Relaxed structures from a DFT study of Ge on Al's site next to S on N's site in AlN (P63mc)

They can include metastable forms, forms that only their symmetry keeps from distorting, and reference structures, such as a clean host or a free molecule. Many lattices were held, and may come from another functional. Learned potentials proposed many of the starting structures, and made any amorphous part.

A supercell with the defect (79 Al, 1 Ge, 79 N and 1 S atoms), relaxed in r2SCAN:
160
Lattice="-12.4285 0 0 6.2142 -5.3817 9.9579 -1.5536 13.4542 0" pbc="T T T"
Al -9.308 1.783 0.016
Al -10.873 4.478 0.002
Al -7.762 4.488 0.007
Al -9.321 7.181 0.004
Al -6.219 7.19 0.004
Al -3.108 7.181 0.001
Al -10.875 9.87 0.005
Al -7.772 9.884 0.017
Al -4.658 9.874 0.001
Al -1.552 9.864 0.002
Al -12.426 12.553 -0.001
N -7.838 -0.933 1.848
N -6.329 1.943 1.775
N -6.15 12.383 1.775
N -10.883 -0.904 1.903
N -1.512 -0.945 1.891
S -3.275 1.697 1.933
N -9.312 1.782 1.911
N 0.025 1.782 1.899
N -10.877 4.473 1.901
N -7.781 4.519 1.903
N -1.546 4.505 1.9
N -4.68 4.553 1.896
N -9.329 7.183 1.903
N -6.23 7.205 1.9
N -3.103 7.176 1.902
N 0.01 7.172 1.897
N -4.643 9.843 1.9
N -1.544 9.843 1.902
N -10.885 9.856 1.904
N -7.788 9.877 1.914
Al -10.84 0.892 2.491
Al -7.745 0.857 2.51
Al -9.312 3.579 2.486
Al -6.227 3.634 2.485
Al 0.001 3.581 2.493
Al -10.869 6.269 2.48
Al -7.776 6.298 2.487
Al -4.683 6.332 2.491
Al -1.539 6.302 2.482
Al -9.326 8.974 2.492
Al -6.227 8.997 2.487
Al -3.102 8.962 2.487
Al 0.008 8.957 2.488
Al -10.89 11.645 2.484
Al -4.633 11.631 2.483
Al -1.529 11.621 2.489
Al -7.799 11.698 2.508
Al -1.37 0.77 2.578
Al -3.126 3.811 2.579
Ge -5.311 0.523 2.749
N -9.319 -1.792 4.393
N -6.214 -1.827 4.437
N -3.109 -1.79 4.39
N -0.001 -1.793 4.386
N -7.796 0.917 4.439
N -1.521 0.887 4.433
N 1.551 0.903 4.39
N -9.322 3.591 4.389
N -6.211 3.586 4.394
N -3.102 3.626 4.433
N -0.004 3.586 4.391
N -7.764 6.279 4.385
N -4.665 6.283 4.389
N -1.553 6.282 4.379
N 1.553 6.272 4.377
N -9.326 8.963 4.396
N -6.212 8.968 4.387
N -3.109 8.969 4.383
N 0.003 8.97 4.392
N -4.637 0.909 4.592
Al -7.757 -0.889 4.984
Al -1.557 -0.912 5.005
Al 1.554 -0.89 4.966
Al -9.334 1.805 4.997
Al -3.075 1.815 5.011
Al 0.02 1.803 5.01
Al -7.77 4.486 4.977
Al -4.676 4.496 5.007
Al -1.536 4.501 5.002
Al 1.556 4.482 4.971
Al -9.321 7.166 4.96
Al -6.217 7.181 4.977
Al -3.109 7.177 4.971
Al 0.004 7.169 4.958
Al -7.766 9.848 4.986
Al -4.664 9.865 4.974
Al -1.559 9.866 4.962
Al 1.558 9.869 4.976
Al -4.661 -0.929 5.053
Al -6.24 1.81 5.052
N 0 7.159 6.847
N -6.205 -3.597 6.884
N -3.111 -3.587 6.871
N -0.015 -3.579 6.85
N 3.108 -3.587 6.893
N -7.759 -0.89 6.884
N -4.656 -0.915 6.933
N -1.562 -0.895 6.889
N 1.549 -0.881 6.858
N -6.224 1.805 6.931
N -3.087 1.809 6.908
N 0.003 1.802 6.897
N 3.099 1.8 6.896
N -7.767 4.483 6.878
N -4.664 4.484 6.892
N -1.549 4.486 6.885
N 1.553 4.477 6.867
N -9.315 7.162 6.852
N -6.216 7.177 6.874
N -3.111 7.172 6.862
Al 0.001 -1.783 7.446
Al 3.104 -1.762 7.425
Al 1.561 6.27 7.438
Al 3.13 8.946 7.425
Al -3.116 8.966 7.449
Al -0.031 8.952 7.397
Al -6.219 -1.805 7.482
Al -3.101 -1.806 7.496
Al -7.776 0.901 7.483
Al -4.652 0.9 7.47
Al -1.549 0.9 7.487
Al 1.551 0.905 7.479
Al -6.218 3.597 7.492
Al -3.103 3.597 7.487
Al 0.002 3.596 7.483
Al 3.106 3.592 7.474
Al -7.765 6.275 7.463
Al -4.665 6.28 7.463
Al -1.56 6.278 7.456
Al -6.207 8.966 7.475
N -1.563 -4.491 9.334
N 1.513 -4.507 9.275
N 4.676 -4.503 9.322
N 0.006 -1.765 9.327
N 3.099 -1.769 9.323
N -4.674 6.271 9.35
N -1.566 6.278 9.338
N 1.577 6.271 9.32
N -4.656 -4.488 9.374
N -6.223 -1.803 9.383
N -3.099 -1.802 9.388
N -4.656 0.893 9.376
N -1.552 0.902 9.379
N 1.551 0.91 9.374
N 4.657 0.895 9.381
N -6.214 3.589 9.382
N -3.107 3.595 9.381
N -0.002 3.602 9.378
N 3.109 3.591 9.371
N -7.762 6.274 9.362
Al 3.084 -3.6 9.647
Al -0.015 -3.565 9.892
Al 1.545 -0.883 9.948
Al -3.121 7.17 9.933
Al 0.01 7.154 9.891
Al 3.111 7.163 9.942
Al -6.213 -3.598 9.952
Al 4.655 -0.899 9.953
Al -6.21 1.791 9.953
